GGA-PBE gives Ga5AlP6 (gallium aluminum phosphide) (P3m1) (ε_[1-100] = +1%, uniaxial) a volume of 21.0 Å³/atom.
GGA-PBEsol gives Cd5ZnS6 (cadmium zinc sulfide) (P3m1) (+1% (0001) biaxial strain) an ε_zz (z normal to the (0001) plane) of -0.870 %.
GGA-PBEsol predicts that CrMnTe2 (chromium manganese telluride) (Pmma) (starting space group: Pmc21) has a formation energy from the elements of 0.02 eV/atom.
PET-MAD-S 1.6 (machine-learned potential) predicts that 6H-SiC (initial structure: P63mc, variant 1) has a formation energy from the elements of -0.34 eV/atom. In the lab, it shows a formation enthalpy of -65.2 kJ/mol (6H, 298 K).